DFT-r2SCAN gives P at the Σ7 (321)[-111] symmetric tilt grain boundary in bcc W (substituting on the most compressed W site, one solute atom per 0.94 nm²) (remark: this method missed its lab check) an energy change on moving the solute from a substitutional site in bulk W to the segregation site of -1.96 eV.